We ran r²SCAN on r²SCAN+rVV10 geometries on a surface Hf atom (bonded to 6 O, and to N of the adsorbate; 1.5 Å below the adsorbate-free surface's top heavy atom) beside intact adsorbed ZrCp(NMe2)3 on hydroxylated monoclinic HfO₂(1̄11) surface (2.3 terminal OH/nm², 2.3 bridging OH/nm²) (adsorption density 0.76 nm⁻²) and found that its ground-state q_Bader(Hf) is 2.66 e and its net Bader charge of the core-ionized hafnium atom, core-hole charge included is 2.78 e.